Calculated properties

Formula, Symmetry, System, Theory, Remark, Result
rhombohedral Bi2 S3 Sb2, R-3m, "neutral Bi_Sb, 28-atom host supercell, chemical potentials taken from the elemental phases", LDA, doubtful: it includes the strain energy of another functional's geometry, formation energy -0.02 eV
monoclinic C2 N3 Ti8, C2/m, -, r²SCAN, -, formation energy -1.35 eV per atom
Gd1 Pd1 Sb1, -, "film, in (10-10) orientation,, slab thickness of about 8 Å", LDA+U, -, theoretical band gap 0.00 eV
orthorhombic Al1 Co1 Fe2, Pmmm, -, GGA-PBEsol, -, density of states within about 0.4 eV of the Fermi level 0.815 states/eV per atom; spin polarisation near the Fermi level -9.22 %; largest spin moment on one atom 2.478 μB
rhombohedral In3 Te4, R-3m, "B_Te (3-fold site), sublattice concentration 1/16", rVV10, -, substitution energy 3.35 eV
ZrNiSi, Imm2, "neutral C interstitial, 24-atom cell, from the pure elements", optB88-vdW, doubtful: it includes the strain energy of another functional's geometry, formation energy 0.71 eV
(100) tetragonal Ag1 B1 O4 Zn2 surface, I-42m, 4.7 Å thick film, LDA, -, ionization energy 6.61 eV
cubic Ag4 Pd1 Sr1, F-43m, "Y_Sr, sublattice concentration 1/4", MACE-MPA-0 (machine-learned potential), -, substitution energy -0.79 eV